Formula	Space group	Case	Theory	Remark	Lowest phonon resonance frequency (sharp or broad resonance) in the scattering phase shifts [THz]
tetragonal GeO2	-	point defect Al_Ge, net charge -1 e	HSE06 (partly with r2SCAN force constants) + T-matrix	not checked against measurements; the defect's scattering is probably a little low; a charged defect's resonance can depend on the cell's size	6.5
diamond-cubic Ge	-	point defect I_Ge, net charge +1 e	PBEsol (partly with r2SCAN force constants) + T-matrix	not checked against measurements; rough, as its electronic state depends on the k-points; the host's gap nearly or wholly closes in this functional; the force constants are rough	1.3
4H-SiC	P63mc, #186	point defect Er_Si, 4H phase, silicon k position, net charge -1 on the defect	HSE06 (partly with r2SCAN force constants) + T-matrix	not checked against measurements; the defect's scattering is probably a little low; a charged defect's resonance can depend on the cell's size; from a small supercell, whose images affect the defect strongly	3.0
periclase (MgO)	-	point defect Sn_Mg, net charge +2 e	HSE06 (partly with r2SCAN force constants) + T-matrix	not checked against measurements; the defect's scattering is probably a little low; a charged defect's resonance can depend on the cell's size	5.2
rutile SnO2	-	point defect Ni_i, q = +2, 2 unpaired spins	r2SCAN + T-matrix	not checked against measurements; the defect's scattering is probably a little low; a charged defect's resonance can depend on the cell's size; leaves out scattering by the defect's spin or reorientation	3.1
monoclinic HfO2	-	point defect P_O, O_3c site, defect charge +5, P relaxed to an interstitial-like position next to the vacated site	PBEsol (partly with r2SCAN force constants) + T-matrix	not checked against measurements; the defect's scattering is probably a little low; a charged defect's resonance can depend on the cell's size; the host's anharmonic force constants fit less well than usual	2.9
ZnInGaO4	R3m	vacancy on O's site, ordered model, (3 Ga + 1 Zn)-coordinated O site, charge +2	r2SCAN + T-matrix	not checked against measurements; the defect's scattering is probably a little low; a charged defect's resonance can depend on the cell's size; the change in the bonds probably reaches beyond the atoms calculated; the real, disordered material conducts heat much less well; a lower structure may have been missed; this charge state may not be the stable one	2.6
β-Si3N4	P63/m, #176	point defect Ge_Si, q = -2, Ge displaced from the lattice site on relaxation, similar to a vacancy–interstitial complex	PBEsol (partly with r2SCAN force constants) + T-matrix	not checked against measurements; the defect's scattering is probably a little low; a charged defect's resonance can depend on the cell's size; this method makes the pure crystal's conductivity far too high	3.9
zinc-blende Ge0.5Si0.5	-	point defect W_Si, ordered cell, defect charge -1, 1 unpaired spin	HSE06 (partly with r2SCAN force constants) + T-matrix	not checked against measurements; leaves out scattering by the defect's spin or reorientation; from a small supercell, whose images affect the defect strongly; the real, disordered material conducts heat much less well; the force constants are rough	2.1
sapphire (Al2O3)	-	point defect Fe_i, +3 charge state with 1 unpaired e⁻	PBEsol (partly with r2SCAN force constants) + T-matrix	not checked against measurements; the defect's scattering is probably a little low; a charged defect's resonance can depend on the cell's size; leaves out scattering by the defect's spin or reorientation; sensitive to a small gap between the defect's levels	5.9
hexagonal GaN	-	point defect Ba_Ga, net charge -1 e	HSE06 (partly with r2SCAN force constants) + T-matrix	not checked against measurements; the defect's scattering is probably a little low; a charged defect's resonance can depend on the cell's size; from a small supercell, whose images affect the defect strongly	2.3
diamond (C)	-	point defect F_i, charge-neutral, 1 unpaired spin	HSE06 (partly with r2SCAN force constants) + T-matrix	not checked against measurements; leaves out scattering by the defect's spin or reorientation; from a small supercell, whose images affect the defect strongly; rough, as an atom is too loosely held to be harmonic	3.1
β-Ga2O3	C2/m, #12	point defect As_O, charge state +1, on the threefold O site next to two tetrahedrally coordinated Ga atoms	HSE06 (partly with r2SCAN force constants) + T-matrix	not checked against measurements; the defect's scattering is probably a little low; a charged defect's resonance can depend on the cell's size	2.0